First-principles data

Within HSE06, HfSeS [P3m1] is found to have a calculated energy band gap of 1.4 eV. Within r2SCAN, Y3Cu11 [Immm] is found to have a width of the hyperbolic region of 0.00 eV and a mean imaginary part of the interband dielectric function from 800 to 2500 nm of 47. Within r2SCAN, the 119Sn Mössbauer spectrum of Ba2Pd2Sn [Immm] is found to have an isomeric shift of Sn referred to CaSnO3 or SnO2 of 1.83 mm/s, a quadrupolar splitting for Sn of 0.76 mm/s, an EFG V_zz (Sn) of -9.04 ×10²¹ V/m² and a η of the EFG at Sn of 0.24. YbCd3O4 [Cmmm] was studied in r2SCAN, where its O 2p electron count per atom (filled states) equals 5.2 and its mean energy of the filled oxygen 2p states measured from the Fermi level equals -5.01 eV. SrNi4As2 [R-3m] was studied in r2SCAN, where its volume per atom equals 16 Å³ per atom. Cs6NbP4 [P63mc] was studied in r2SCAN+rVV10, where its magnetic moment on the niobium atom equals -0.08 μ_B. Rh2InGa2 [P4/mbm] was studied in r2SCAN, where its EFG V_zz (Rh) equals 2.50 ×10²¹ V/m², its η of the EFG at Rh equals 0.42, its EFG V_zz (In) equals 24.5 ×10²¹ V/m², its η of the EFG at In equals 0.00, its magnitude of the In quadrupole coupling constant equals 457 MHz and its In NQR frequency ν_NQR (highest line) equals 76.1 MHz. Rb2PtP2 [Cmcm] was studied in r2SCAN+rVV10, where its Rb 4p electron count per atom (filled states) equals 6.0, its normalized first moment of the occupied Rb 4p projected density of states about the VBM equals -12.56 eV, its Pt 5d electron count per atom (filled states) equals 9.0, its normalized first moment of the occupied Pt 5d projected density of states about the VBM equals -3.14 eV, its P 3p electron count per atom (filled states) equals 3.9 and its normalized first moment of the occupied P 3p projected density of states about the VBM equals -3.41 eV. Within r2SCAN+rVV10, Ba2BiAlS5 [Cmc21] is found to have an incompressibility of 47 GPa. CsKV2Cl8 [R-3] was studied in r2SCAN+U+rVV10 shifted to the HSE06 gap, where its static refractive index n(0) equals 1.68, its high-frequency dielectric constant equals 2.84, its n(589 nm) equals 1.72, its static electronic birefringence equals 0.003, its birefringence Δn at 589 nm equals 0.004 and its V_d equals 26. Within r2SCAN+rVV10, Gd6CoCl10 [P-1] is found to have a band gap pressure coefficient of -28.1 meV/GPa, a calculated V(dE_g/dV) of 0.60 eV, a calculated change in the smallest direct energy gap per unit volumetric strain of 0.49 eV, a logarithmic derivative of the magnetic moment with respect to volume of 0.03 and a bulk modulus of elasticity of 21.2 GPa. Within r2SCAN, MnCo5 [P-62m] is found to have a lightness (L*) of 85, a redness (a*) of -1, a b* value of 3 and a CIELAB chroma of 3. Within r2SCAN, TiNbGe2Sb2 [P4mm] is found to have a mean imaginary part of the interband dielectric function from 800 to 2500 nm of 17. Within r2SCAN+rVV10, C2H12F6N2O6P2U2 [P-1] is found to have an electron DOS effective mass of 19 m_0, an effective density of states at the conduction band edge at 300 K of 2.1e+21 cm^-3, an energy of the next same-spin conduction band above the lowest conduction band of 0.01 eV, a separation between E_c↑ and E_c↓ of 0.95 eV, a hole effective mass of 24 m_0 and an in-plane hole effective mass of 16 m_0. Within r2SCAN+U, rubinite (Ca3Ti2Si3O12) is found to have an EFG V_zz (Ca) of -3.45 ×10²¹ V/m², a η of the EFG at Ca of 0.27, a magnitude of the Ca quadrupole coupling constant of 3.41 MHz, a Ca NQR frequency ν_NQR (highest line) of 0.724 MHz, an EFG V_zz (Ti) of -7.39 ×10²¹ V/m² and a η of the EFG at Ti of 0.00. C28H20N6 [P-1] was studied in r2SCAN+rVV10, where its effective mass of electrons equals 5.50 m_0.